At the DFT-PBEsol level, orthorhombic BaGa₂O₄ (Pnma) shows an effective mass of electrons of 0.31 m0.
According to DFT-PBEsol, In3Al4As4P3 (R3m) has an effective mass of electrons of 0.08 m0.
At the DFT-HSE06 level, orthorhombic LaTaO₄ (Pbca) (-1.2% biaxial strain in the (001) plane) shows an effective mass of electrons of 0.53 m0.
According to MS-PBEl, tetragonal MgCd₂Hg₂Se₅ (I4̄m2) has an effective mass of electrons of 0.05 m0.
According to GAM, tetragonal MgPbP₂ (I4̄2d) has an effective mass of electrons of 0.10 m0.
According to r2SCAN+D3(BJ), triclinic C₁₈H₁₀Cl₂O₂S₂ (P1̄) (at 0.5 GPa) (remark: doubtful) has an effective mass of electrons of 5.28 m0.
According to optPBE-vdW, monoclinic Ge₄Se₃Te (Pm) (+0.8% uniaxial strain along [010]) (remark: doubtful) has an effective mass of electrons of 0.31 m0.
At the r2SCAN+rVV10 level, monoclinic CaGeCl₄ (C2/m) (on the lattice of CaSnCl4) (remark: doubtful) shows an effective mass of electrons of 0.83 m0.
At the GLLB-SC level, defect chalcopyrite HgGa₂Se₄ (+2% uniaxial strain along [001]) shows an effective mass of electrons of 0.14 m0.
According to DFT-HSE06, cubic SrCaRuH₆ (F4̄3m) has an effective mass of electrons of 0.70 m0.
At the r2SCAN+rVV10 level, antiferroelectric PbZrO₃ shows an effective mass of electrons of 0.38 m0.
According to AM05, orthorhombic MgLaLuO₄ (Aem2) (at 6 GPa) has an effective mass of electrons of 1.19 m0.
According to DFT-r2SCAN, ZrSiC2 (P3m1) (+1.5% biaxial strain in the (0001) plane) has an effective mass of electrons of 0.35 m0.
According to DFT-r2SCAN, monoclinic La₂YLuO₆ (Pm) has an effective mass of electrons of 1.22 m0.
According to DFT-r2SCAN, hexagonal RbBaAs (P6̄2m) has an effective mass of electrons of 0.22 m0.
At the TASK level, rhombohedral SrGeF (R3̄m) shows an effective mass of electrons of 0.11 m0.
At the DFT-PBEsol level, tetragonal CsLi₃S₂ (P4̄m2) shows an effective mass of electrons of 0.38 m0.
At the GLLB-SC level, a freestanding sheet of GeBiSbTe₄ shows an effective mass of electrons of 0.12 m0.
At the DFT-PBEsol level, triclinic CdBiAsO₅ (P1̄) (-3% biaxial strain in the (001) plane) shows an effective mass of electrons of 0.89 m0.
At the DFT (LDA) level, H2Ca2O3 (P-3m1) (-1.6% uniaxial strain along [11-20]) shows an effective mass of electrons of 0.50 m0.
According to DFT-r2SCAN, 2H-YCuO2 (P63/mmc) (-2.4% biaxial strain in the (10-10) plane) has an effective mass of electrons of 0.72 m0.
According to DFT (LDA), monoclinic C₆H₃I₃ (C2/c) has an effective mass of electrons of 0.92 m0.
At the WC level, monoclinic Pb₃MoO₆ (C2/m) shows an effective mass of electrons of 0.63 m0.
At the DFT-r2SCAN level, rhombohedral NaAlS₂ (R3̄m) (on the lattice of AgAlS2) shows an effective mass of electrons of 0.32 m0.
At the PBEsol+D3(BJ) level, tetragonal CaSO₄ (I4₁/a) (on the lattice of CaSeO4) shows an effective mass of electrons of 0.49 m0.
According to DFT-HSE06, monoclinic BaCF (C2/m) has an effective mass of electrons of 0.86 m0.
According to rev-vdW-DF2, As2S3 (P21/m) (on the lattice of Sb2S3) has an effective mass of electrons of 0.20 m0.
At the DFT-r2SCAN level, tetragonal Ag₂AlGaS₄ (I4̄2m) shows an effective mass of electrons of 0.22 m0.
According to DFT-PBEsol, K2Pb2AsP (R3m) has an effective mass of electrons of 0.28 m0.
According to MGGAC, triclinic CH₇In₃O (P1̄) has an effective mass of electrons of 0.70 m0.
According to r2SCAN+SOC, triclinic C₁₈H₄I₄N₄S₄ (P1̄) (at 2 GPa) (remark: doubtful) has an effective mass of electrons of 1.31 m0.
According to HLE16, GaAl4PSb4 (R3m) has an effective mass of electrons of 0.11 m0.